Rh4Ga21 (Cmce) / r2SCAN meta-GGA / Rh 4d contribution to N(E_F) in states per eV per Rh atom: 0.19 / Ga 4s contribution to N(E_F) in states per eV per Ga atom: 0.059 / Ga 4p contribution to N(E_F) in states per eV per Ga atom: 0.17
Ca3Cu2Zn3 (Cmcm) / r2SCAN meta-GGA / Ca 3d contribution to N(E_F) in states per eV per Ca atom: 0.69 / Cu 3d contribution to N(E_F) in states per eV per Cu atom: 0.072 / Zn 3d contribution to N(E_F) in states per eV per Zn atom: 0.006
SmPtAs (#194) / r2SCAN meta-GGA / Sm 5d contribution to N(E_F) in states per eV per Sm atom: 0.44 / Pt 5d contribution to N(E_F) in states per eV per Pt atom: 0.078 / As 4s contribution to N(E_F) in states per eV per As atom: 0.009 / As 4p contribution to N(E_F) in states per eV per As atom: 0.092
CaLaAg₂ (#123) / r2SCAN meta-GGA / Ca 3d contribution to N(E_F) in states per eV per Ca atom: 0.59 / La 5d contribution to N(E_F) in states per eV per La atom: 1.38 / La 4f contribution to N(E_F) in states per eV per La atom: 0.16 / Ag 4d contribution to N(E_F) in states per eV per Ag atom: 0.060
TiRhPtZn (#119) / r2SCAN meta-GGA / Ti 3d contribution to N(E_F) in states per eV per Ti atom: 0.60 / Rh 4d contribution to N(E_F) in states per eV per Rh atom: 0.22 / Pt 5d contribution to N(E_F) in states per eV per Pt atom: 0.12 / Zn 3d contribution to N(E_F) in states per eV per Zn atom: 0.008
TiCu₃Au₄ (#51) / r2SCAN meta-GGA / Ti 3d contribution to N(E_F) in states per eV per Ti atom: 1.90 / Cu 3d contribution to N(E_F) in states per eV per Cu atom: 0.088 / Au 5d contribution to N(E_F) in states per eV per Au atom: 0.11
NbMnCo (#74) / r2SCAN meta-GGA / Nb 4d contribution to N(E_F) in states per eV per Nb atom: 1.31 / Mn 3d contribution to N(E_F) in states per eV per Mn atom: 0.51 / Co 3d contribution to N(E_F) in states per eV per Co atom: 0.82
TaV₃C (#62) / r2SCAN meta-GGA / Ta 5d contribution to N(E_F) in states per eV per Ta atom: 0.42 / V 3d contribution to N(E_F) in states per eV per V atom: 0.67 / C 2p contribution to N(E_F) in states per eV per C atom: 0.042